DFT results

* In3Au2IrY3 (space group P-62m), (10-10) surface, film 13.2 angstroms in thickness: GGA-PBEsol theoretical band gap Eg 0.0 eV
* Al6CoGe2 (space group P-62m), (10-10) surface, film 11.5 angstroms in thickness: r2SCAN meta-GGA theoretical band gap Eg 0.0 eV
* AlAgSr2 (space group P2_1/m), (010) surface, film 4.7 angstroms in thickness: r2SCAN meta-GGA theoretical band gap Eg 0.0 eV
* La3Ba (space group P4/mmm), (110) surface, film 13.1 angstroms in thickness: DFT-LDA theoretical band gap Eg 0.0 eV